## Li4Ce3PaSe8 in R-3m, No. 166
r2SCAN results
magnetic moment per atom: 0.31 μ_B/atom